Computed values

rSCAN gives a neutral Ge vacancy (VGe) in Heusler LiPd2Ge (space group Fm-3m) (cell size N_atoms = 32) a D(E) averaged from about 0.4 eV below to about 0.4 eV above E_F of 0.438 states/eV per atom. GFN1-xTB (tight binding) gives C3 Si4 Sn1 (space group P3m1) a mean atomic volume of 14.1 A^3/atom. PET-OMat-S+D3(BJ) (machine-learned potential) gives a Cd-for-In substitution (CdIn) in Al1 In1 N2 (space group Pmc21) (+0.8% biaxial strain in the (001) plane (indexed on the ordered cell), 1 in 8) a substitution energy E_sub of 1.69 eV. GGA-PBEsol gives a neutral Tl antisite on the Cu site (TlCu) in Cu2 Te2 Tl1 (space group I4/mmm) (pure-element reservoirs, 25-atom supercell) a ΔE_f of 1.11 eV. DFT-LDA gives Cd1 Hg1 Se4 Zn2 (space group Pm) a mean atomic volume of 24.7 A^3/atom. GGA-PBEsol predicts that Br1 Cr1 Li1 P1 (space group P3m1) has an elastic stiffness constant C13 of 28.89 GPa, an elastic stiffness constant C33 of 81.54 GPa, an elastic stiffness constant C44 of 24.38 GPa, a ν (Hill average) of 0.268, a v_L (polycrystal) of 4.805 km/s and a transverse acoustic velocity v_T in polycrystalline form of 2.706 km/s. PET-OMAD-S (machine-learned potential) gives a (0 0 1)-oriented Ge1 O4 Si1 surface (space group P-421m) (11.1-Å-thick slab) a specific surface energy of 2.51 J/m². rVV10 gives a (1 1 0)-oriented chalcopyrite copper gallium diselenide surface (space group I-42d) (7.9-Å-thick slab) an EA of 4.21 eV. Experimentally, CuGaSe2 (I-42d) has an electron affinity of 4 eV.